Simulation summary

We ran HSE06 on a V_Al⁰ center (4-fold site) in LaGaAl3 in I4mm (45 atoms per supercell) and found that its electronic density of states near the Fermi level (within about 0.4 eV) is 0.399 states/eV per atom. When Sc5Ge3 in P63/mcm is calculated with GAM, the electronic density of states near the Fermi level (within about 0.4 eV) is 0.742 states/eV per atom. We ran HSE06 on Hf6Al2N in Fm-3m and found that its electronic density of states near the Fermi level (within about 0.4 eV) is 0.657 states/eV per atom. When NiSn2 in Fm-3m is calculated with rev-vdW-DF2 (remark: doubtful), the electronic density of states near the Fermi level (within about 0.4 eV) is 0.378 states/eV per atom.